Compound	Space group	System	Method	Remark	Result
Si	#227	interstitial F at the Frank partial of vacancy type, Burgers vector 1/3⟨111⟩, line along ⟨110⟩, fault plane (111), core structure: 5/7 ring, with every atom fourfold, one defect per 15.4 Å of line	r2SCAN meta-GGA	this method missed its lab check	defect–dislocation interaction energy, attraction counted as positive, Fermi energy 0.15 eV above the valence band edge 1.21 eV; defect–dislocation interaction energy, attraction counted as positive, Fermi energy 0.54 eV above the valence band edge 1.28 eV
SiC	#216	substitutional Cr on the Si site at the C-core 90° Shockley partial, Burgers vector 1/6⟨112⟩, line along ⟨110⟩, glide plane (111), core structure: glide set, with the double-period reconstruction, one defect per 12.3 Å of line	HSE06 on r²SCAN geometries	the same calculation in r2SCAN missed its lab check in Si	dislocation binding energy of the defect with charge 0, positive if attractive 0.69 eV